Simulation summary

We ran r2SCAN+rVV10 on MnRb₆Te₄ (P6₃mc) and found that its mean Rb Bader volume is 31.4 Å³, its mean Mn Bader volume is 17.3 Å³ and its mean Te Bader volume is 60.7 Å³.
When dhcp Cu is calculated with r2SCAN, the mean Cu Bader volume is 11.4 Å³.
When ErNd₂Na₃S₆ (C2/m) is calculated with r2SCAN, the mean Na Bader volume is 9.5 Å³, the mean Nd Bader volume is 18.8 Å³, the mean Er Bader volume is 14.9 Å³ and the mean S Bader volume is 33.9 Å³.
When Co₄LuBaO₇ (Pna2₁) is calculated with r2SCAN+U, the mean Ba Bader volume is 24.2 Å³, the mean Lu Bader volume is 11.8 Å³, the mean Co Bader volume is 10.5 Å³ and the mean O Bader volume is 13.7 Å³.
We ran r2SCAN+rVV10 on RuTl₃Br₇ (P1) and found that its mean Tl Bader volume is 31.4 Å³, its mean Ru Bader volume is 13.9 Å³ and its mean Br Bader volume is 31.6 Å³.
When Ni₈BaAs₄ (I4/m) is calculated with r2SCAN, the mean Ba Bader volume is 25.1 Å³, the mean Ni Bader volume is 11.9 Å³ and the mean As Bader volume is 18.1 Å³.
We ran r2SCAN on Pd₃S₈ (R3̄) and found that its mean Pd Bader volume is 15.4 Å³ and its mean S Bader volume is 19.4 Å³.
When Li2ScInCl6 (R-3) is calculated with r2SCAN+rVV10, the mean Li Bader volume is 3.6 Å³, the mean Sc Bader volume is 9.5 Å³, the mean In Bader volume is 32.5 Å³ and the mean Cl Bader volume is 31.2 Å³.
When MgAu8Al2 (C2/m) is calculated with r2SCAN, the mean Mg Bader volume is 5.6 Å³, the mean Au Bader volume is 20.9 Å³ and the mean Al Bader volume is 6.5 Å³.
We ran r2SCAN+U on Mn₆Mg₄KO₁₅ (Im3̄m) and found that its mean K Bader volume is 20.8 Å³, its mean Mg Bader volume is 4.6 Å³, its mean Mn Bader volume is 7.1 Å³ and its mean O Bader volume is 13.4 Å³.
We ran r2SCAN+rVV10 on PaInLiCl₆ (P3̄1c) and found that its mean Li Bader volume is 3.7 Å³, its mean In Bader volume is 30.9 Å³, its mean Pa Bader volume is 19.7 Å³ and its mean Cl Bader volume is 34.3 Å³.
When AlPd₆Ba₂Ge (C2/m) is calculated with r2SCAN, the mean Ba Bader volume is 26.3 Å³, the mean Pd Bader volume is 23.3 Å³, the mean Al Bader volume is 8.9 Å³ and the mean Ge Bader volume is 17.8 Å³.